Simulation summary

reaction Ir(MeCp)(chd)* → Ir(cyclo[C(CH2)CHCHCHCH])(chd)* + H* on Ir(211) precovered with 7.7 O per nm², 1.82 nm² cell, chd: 1,3-cyclohexadiene
functional: RPBE//rev-vdW-DF2
remark: it binds differently on the clean surface
difference in gas-referenced transition-state energy between the covered and clean surfaces (covered − clean): 3.12 eV

decomposition of (CH₃)₃CNH₂* to CH₃C(CH₂)(CH₃)NH₂* + H* over Ru(0001) in the presence of coadsorbed cyclopentadienyl (Cp) at 1.9 nm⁻², 1.59 nm² cell
functional: RPBE//rev-vdW-DF2
remark: the clean surface's cell may differ in width
difference in gas-referenced transition-state energy between the covered and clean surfaces (covered − clean): 0.63 eV

the reaction Mo(N(CH3)2)4* → Mo(CH3NCH2)(N(CH3)2)3* + H* on Mo(321) precovered with 5.4 Al per nm², 1.67 nm² cell
functional: RPBE//rev-vdW-DF2
remark: the clean surface was searched harder than the layer
difference in gas-referenced transition-state energy between the covered and clean surfaces (covered − clean): 1.01 eV

reaction Rh(C2H4)2(Cp)* → Rh(C2H4)2* + (Cp)* on Rh(111) precovered with 1.9 (Cp) per nm², 1.57 nm² cell
functional: r2SCAN+rVV10//rev-vdW-DF2
remark: the same calculation in rev-vdW-DF2 missed its lab check on clean surfaces' barriers; the energy of spin polarization is rev-vdW-DF2's; the clean surface's value is doubtful; only an estimate, as no saddle converged; the slab's lower magnetic state isn't used
difference in gas-referenced transition-state energy between the covered and clean surfaces (covered − clean): 0.74 eV